DFT results

DFT (PBE) gives rock salt magnesium oxide (-0.8% uniaxial strain along [001]) a hole conductivity effective mass (directional harmonic mean) of 0.861 m0. DFT (PBE) predicts that BaF2 (barium fluoride) (space group No. 225) (on the lattice of PbF2) has a hole conductivity effective mass (directional harmonic mean) of 3.194 m0.